Simulation summary

[AM05] CsRbI8 (Pc) (remark: doubtful: it includes the strain energy of another functional's geometry): E_f = -0.77 eV atom⁻¹
[GGA-PBE] NaCl-type InTe, at 2 GPa: near-Fermi-level density of states (DOS, window half-width ≈ 0.2 eV) = 0.473 states/eV per atom
[r2SCAN meta-GGA] In₂LiRh (Fm3̄m, cubic): near-Fermi-level density of states (DOS, window half-width ≈ 0.2 eV) = 0.351 states/eV per atom, mean Fermi speed = 9.515 10⁵ m/s
[DFT-LDA] AlGaO₃ (R3̄, rhombohedral), R-3 order with 38% unlike pairs (remark: doubtful: it includes the strain energy of another functional's geometry): E_f = -2.93 eV atom⁻¹
[GGA-PBEsol] Fe5Ga3Al2 (C2/m): magnetic moment per atom = 0.87 Bohr magnetons per atom
[HSE06 hybrid DFT] Al₂Ga₂P₃Sb (Pm, monoclinic): calculated smallest direct gap = 1.280 eV
[GGA-PBE] BiCaSr (I4/mmm, tetragonal): isotropic shear modulus μ (Hill approximation) = 18.80 GPa, VRH-averaged elastic modulus E = 45.35 GPa, c11 = 44.83 GPa, c12 = 8.60 GPa, c13 = 14.49 GPa, c33 = 75.98 GPa
[DFT-LDA] face-centered cubic Ni: magnetic moment per atom = 0.62 Bohr magnetons per atom [experiment: saturation moment per atom 0.616 μB (extrapolated to 0 K)]